First-principles data

At the r2SCAN+rVV10 level, scandium on the nickel site in nickel disilicide (Fm3̄m) (substitution level 1/8) shows an electronic density of states near the Fermi level (within about 0.4 eV) of 0.303 states/eV per atom. According to r2SCAN+rVV10, phosphorus on the nitrogen site in Ba₃NiN₂O (P4/mmm) (substitution level 1/8) has a cell spin magnetic moment of 8 μB and a largest local magnetic moment (spin contribution) of 1.094 μB. According to DFT (PBEsol), cadmium on the indium site in In₂SnTe (I4̄2d) (substitution level 1/16) (remark: doubtful: the moment doesn't fit the electron count, so bands are partly filled on this k-mesh) has a theoretical electronic gap between occupied and empty levels of 0.000 eV. According to DFT (PBEsol), Mg₃Zn₂CdSe₃Te₃ (Cm) has an electron effective mass m* of 0.12 m0. At the r2SCAN meta-GGA level, CsTlO₂ (R3̄m) shows an electron effective mass m* of 0.32 m0. According to r2SCAN meta-GGA, nitrogen on the carbon site (site 4 of 7) in Hf₄Zr₃C₇ (Cm) (substitution level 1/21) has a cell length a of 5.714 Å, a cell parameter along the b axis of 3.300 Å, a c lattice constant of 18.95 Å, an average of the 6 shortest interatomic distances from the doping site of 2.341 Å and a change in average atomic volume of -0.330 %. At the DFT (PBEsol) level, a neutral Ir-on-Co antisite (site 4 of 5) in IrCo5 (Cm) (36-atom cell, Co-rich) shows a defect formation enthalpy ΔH_f of 0.05 eV. At the SCAN level, a (101̄1) slab of GeSi₅ (R32) (H-terminated 11.1 Å slab) (remark: doubtful: it includes the strain energy of another functional's geometry) shows an E_surf with the bulk solid and H₂ molecules as reference states of 0.281 J/m2. According to r2SCAN meta-GGA, S substituting for O (site 3 of 3) in Lu2Ge2O7 (C2/m) (1 in 21) (remark: doubtful: the cell isn't fully relaxed) has a substitutional energy of 3.07 eV. At the DFT (PBEsol) level, the (010) surface of In2B2As3Sb (Cm) (9.3 Å film) shows a surface formation energy of 0.36 J/m2. At the HSE06 hybrid DFT level, NaZr₂VF₁₁ (C2/m) shows a theoretical widest band gap in the vicinity of the Fermi level of 3.250 eV, a theoretical electronic gap between occupied and empty levels of 3.250 eV and a largest local magnetic moment (spin contribution) of 2.455 μB. At the r2SCAN meta-GGA level, LiAg3I4 (I-42m) shows a theoretical widest band gap in the vicinity of the Fermi level of 2.435 eV and a theoretical electronic gap between occupied and empty levels of 2.435 eV. According to HSE06 hybrid DFT, InGa₃P₃Sb (P3m1) (remark: doubtful: it includes the strain energy of another functional's geometry) has an E_f of -0.33 eV/atom. According to DFT (PBEsol), Ir₄CoAl₅ (P4/mmm) has a C13 of 160.7 GPa, a C33 of 383.9 GPa, a C44 of 141.1 GPa, a largest local magnetic moment (spin contribution) of 0.366 μB, a VRH Poisson's ratio of 0.267 and an isotropic aggregate V_P of 5.749 km/s. According to SevenNet-0 (machine-learned potential), RuIr₃ (R3̄m) has a volume of 14.4 Å³/atom. At the DFT (PBEsol) level, a (100) slab of BaNiGe (Pnma) (5.9-Å-thick slab) shows a surface formation energy of 0.61 J/m2.